- Hg2SSe [P3m1], -2.4% biaxial strain in the (0001) plane: r2SCAN meta-GGA mean atomic volume 27.2 Å³/atom
- hexagonal LaZn5 [P6/mmm]: GGA-PBEsol a 5.359 Å, c-axis length 4.202 Å, mass density 7.401 g cm⁻³, average nearest-neighbor distance ⟨dNN⟩ 2.690 Å; vs lab value: a = 5.44, c = 4.24 Å (D2d)
- cubic LiCa2Al [Fm-3m]: GGA-PBEsol theoretical bandgap energy 0.00 eV
- Mn3AgN [P-4m2], -1% biaxial strain in the (001) plane: GGA-PBE a 3.965 Å, c-axis length 3.906 Å, mass density 7.751 g cm⁻³, average nearest-neighbor distance ⟨dNN⟩ 2.121 Å, minimum first-shell distance around Mn 1.953 Å, distance from manganese to the furthest atom in its first coordination sphere 1.984 Å
- hexagonal AlB3N4 [P-6m2], at 2 GPa: rVV10 theoretical lowest direct bandgap 3.534 eV
- tetragonal ordered Hf0.25Zr0.75C [P4/mmm], +1% biaxial strain in the (001) plane, other dimensions held: GGA-PBE theoretical bandgap energy 0.00 eV
- orthorhombic HfNbO4 [Pmmn]: DFT-LDA (remark: doubtful) near-Fermi-level density of states (DOS, window half-width ≈ 0.4 eV) 0.510 states/eV per atom
- orthorhombic Sc2YInN4 [Pmm2]: GGA-PBEsol mass density 5.880 g cm⁻³, average nearest-neighbor distance ⟨dNN⟩ 2.260 Å, a 3.270 Å, length of lattice vector b 4.628 Å, c-axis length 6.525 Å, mean distance d_avg of the 6 nearest atoms from the Y site 2.355 Å